Computed values

ScAl (space group Pm-3m), dissolved In, rich limits set by the pure elements or spontaneous vacancies, ignoring other compounds by optB86b-vdW on r2SCAN geometries (remark: the same calculation in r2SCAN missed its lab check; this route is in doubt) => equilibrium activation energy of diffusion by Sc vacancies, from its most stable site (Sc-rich) 4.52 eV, equilibrium activation energy of diffusion by Al vacancies, from its most stable site (Sc-rich) 2.91 eV, equilibrium activation energy of diffusion by Sc vacancies, from its most stable site (Al-rich) 1.66 eV, equilibrium activation energy of diffusion by Al vacancies, from its most stable site (Al-rich) 3.86 eV